First-principles data

Q: What does r2SCAN with spin-orbit coupling give for ZnBe3Te4 (I-42m)?
A: The split-off energy of the valence edge in r2SCAN is 0.909 eV, the spin splitting at the valence edge in r2SCAN is 0.000 meV, the linear coefficient of the valence edge's spin splitting in r2SCAN is 0.01 eV Å, the share of Rashba's pattern in the valence edge's spins in r2SCAN is 0.00 % and the spin splitting at the conduction edge in r2SCAN is 0.000 meV.

Q: What does r2SCAN with spin-orbit coupling give for Ga2SbP (#122)?
A: The split-off energy of the valence edge in r2SCAN is 0.401 eV, the spin splitting at the valence edge in r2SCAN is 0.000 meV, the linear coefficient of the valence edge's spin splitting in r2SCAN is 0.18 eV Å, the share of Rashba's pattern in the valence edge's spins in r2SCAN is 0.00 % and the share of the valence edge's spins on one axis in r2SCAN is 50 %.

Task: estimate the r2SCAN with spin-orbit coupling result for AgMg2InTe4 (I-42m).
Answer: split-off energy of the valence edge in r2SCAN 0.655 eV, spin splitting at the valence edge in r2SCAN 0.000 meV, spin splitting at the conduction edge in r2SCAN 0.000 meV, linear coefficient of the conduction edge's spin splitting in r2SCAN 0.07 eV Å and share of Rashba's pattern in the conduction edge's spins in r2SCAN 0.00 %

Task: estimate the r2SCAN with spin-orbit coupling result for CdZnTe2 (#122).
Answer: split-off energy of the valence edge in r2SCAN 0.849 eV, spin splitting at the valence edge in r2SCAN 0.000 meV, linear coefficient of the valence edge's spin splitting in r2SCAN 0.07 eV Å, share of Rashba's pattern in the valence edge's spins in r2SCAN 0.00 % and share of the valence edge's spins on one axis in r2SCAN 50 %

Task: estimate the r2SCAN with spin-orbit coupling result for MgHg3S4 (P-43m).
Answer: split-off energy of the valence edge in r2SCAN 0.042 eV, spin splitting at the valence edge in r2SCAN 0.000 meV, linear coefficient of the valence edge's spin splitting in r2SCAN 0.00 eV Å, share of Rashba's pattern in the valence edge's spins in r2SCAN 0.00 % and spin splitting at the conduction edge in r2SCAN 0.000 meV

Q: What does r2SCAN with spin-orbit coupling give for MgCd3S4 (#215)?
A: The split-off energy of the valence edge in r2SCAN is 0.052 eV, the spin splitting at the valence edge in r2SCAN is 0.000 meV, the spin splitting at the conduction edge in r2SCAN is 0.000 meV, the linear coefficient of the conduction edge's spin splitting in r2SCAN is 0.00 eV Å and the share of Rashba's pattern in the conduction edge's spins in r2SCAN is 0.00 %.

Task: estimate the r2SCAN with spin-orbit coupling result for Cu2CdSiSe4 (#121).
Answer: split-off energy of the valence edge in r2SCAN 0.119 eV, spin splitting at the valence edge in r2SCAN 0.000 meV, linear coefficient of the valence edge's spin splitting in r2SCAN 0.01 eV Å, share of Rashba's pattern in the valence edge's spins in r2SCAN 0.00 % and spin splitting at the conduction edge in r2SCAN 0.000 meV

Q: What does r2SCAN with spin-orbit coupling give for Be2SnGeP4 (#82)?
A: The split-off energy of the valence edge in r2SCAN is 0.096 eV, the spin splitting at the valence edge in r2SCAN is 0.000 meV, the linear coefficient of the valence edge's spin splitting in r2SCAN is 0.00 eV Å, the share of Rashba's pattern in the valence edge's spins in r2SCAN is 0.00 % and the spin splitting at the conduction edge in r2SCAN is 0.000 meV.